With hybrid DFT (HSE06), we obtain for Ra2Cu2PaSe5 (space group C2/m) a magnitude of the largest Pa magnetic moment within atomic spheres of 0.94 Bohr magnetons.